First-principles data

| Crystal | Case | Method | Remark | Core-level Al 2p3/2 binding-energy shift (relative to the substrate's own line) [eV] |
|---|---|---|---|---|
| am-Al2O3 with a surface F concentration of 7.2 at./nm² | surface Al atom (bonded to F and 3 O, and to C of the adsorbate; 1.4 Å below the adsorbate-free surface's top heavy atom) beside intact adsorbed GaEt3, adsorbed at an areal density of 0.90/nm² | HSE06 ΔSCF on r2SCAN+rVV10 geometries | its lab check passed, but had no case like this; one small patch, and a learned potential made the glass; the surface is metastable, as it has a lower form; a bond of the surface opens | 0.49 |
| F/AlN(0001) at θ = 0.75 F per surface Al | surface Al atom (bonded to F and 3 N; 1.7 Å below the adsorbate-free surface's top heavy atom) beside intact adsorbed NH3, adsorbed at an areal density of 1.00/nm² | HSE06 ΔSCF on r2SCAN+rVV10 geometries | its lab check passed, but had no case like this; the slab has an unscreened polarization field; the slab's own field lowers the top's lines by roughly 0.55 eV against the substrate's; a bond of the surface opens | -0.21 |